Computed values

At the RPBE on rescaled rev-vdW-DF2 geometries level, an N-atom adlayer on NiAl(110) (Al/Ni-terminated) (10.0 × 10¹⁴ N atoms/cm²) (remark: the same calculation in rev-vdW-DF2 missed its lab check on pure metals; the layer reconstructs the surface, and other reconstructions may be lower; metastable, as a structure with a displaced host atom lies over 1 eV lower) shows a layer adsorption energy per N atom, referenced to NH3(g) minus 3/2 H2(g), exothermic negative of 1.31 eV. At the BEEF-vdW on rescaled rev-vdW-DF2 geometries level, a chemisorbed atomic N layer on the Ru(10-11) surface (10.6 × 10¹⁴ N atoms/cm²) (remark: the same calculation in rev-vdW-DF2 missed its lab check on pure metals; metastable, as a structure with two adatoms bonded lies lower) shows a layer adsorption energy per N atom, referenced to NH3(g) minus 3/2 H2(g), exothermic negative of 0.57 eV. At the BEEF-vdW on rescaled rev-vdW-DF2 geometries level, a layer of atomic N on the Si-terminated TaSi2(10-12) surface (9.8 N atoms/nm²) (remark: the same calculation in rev-vdW-DF2 missed its lab check on pure metals; the layer reconstructs the surface, and other reconstructions may be lower) shows a layer adsorption energy per N atom, referenced to NH3(g) minus 3/2 H2(g), exothermic negative of 0.00 eV.